DFT results

Calculations on Ba2PbZr3O9 (C2, #5) with HSE06 hybrid DFT yield a ΔH_mix relative to PbZrO3 (Amm2) and BaZrO3 (Amm2) of 3.768 meV per atom.